DFT results

free-standing (001) nanosheet of β-Ga2O3 (C2/m) containing 8 layers of cations, 12.2 x 3.0 x 5.8 Å reference cell for hkl, uncovered surfaces by r²SCAN+rVV10 (remark: not checked against measurements) → longitudinal surface stress along the 3.04 Å edge of the surface cell (negative if compressive) 0.06 N/m, transverse surface stress (90° to the 3.04 Å cell axis, tensile > 0) 2.03 N/m, magnitude of the shear component of the surface stress along the 3.04 Å axis 0.00 N/m